Simulation summary

an unsupported (110) thin film of polar orthorhombic HfO₂ (space group Pmn21) with a thickness of 5 metal-atom layers (clean surfaces, biaxial strain ε = +1.5%, indices of the 3.4 × 5.1 × 3.8 Å bulk cell) was studied in one-shot HSE06 on r2SCAN+rVV10 orbitals and geometries (remark: not checked against measurements; the k-mesh can miss a band edge), where its VBM depth below the mean vacuum level of the two faces equals 7.89 eV, its mean electron affinity of the two faces equals 2.60 eV and its calculated E_gap (counting any surface states) equals 5.3 eV. a free-standing (111) film of 6 cation layers cut from polar orthorhombic (Pca21) Hf0.5Zr0.5O2 (polar axis c, Hf and Zr in alternate planes, 1×2 cell, with 2 × (OH⁻ added on the positive face and H⁺ added on the negative face) per 91 Å² cell) was studied in r2SCAN+rVV10 (remark: not checked against measurements; sensitive to the arrangement of H; the k-mesh can miss a band edge), where its ionisation energy EI on the P+ side equals 6.58 eV, its ionisation energy I of the surface with negative bound charge equals 5.94 eV, its electron affinity of the positive polar surface equals 2.52 eV, its electron affinity (negative polarization face) equals 1.88 eV and its calculated E_gap (counting any surface states) equals 4.1 eV.